DFT (r2SCAN) gives fcc Rh Σ27 (1 -4 1)/(-11 -4 5) asymmetric grain boundary (θ = 35.4°) with interstitial O (site ranked 46 of 146 by stability with a machine-learned interatomic potential (1 = most stable), 1.09 solute atoms/nm²) (remark: not checked against measurements) a segregation energy from its most stable site in bulk Rh (negative if bound) of -1.20 eV.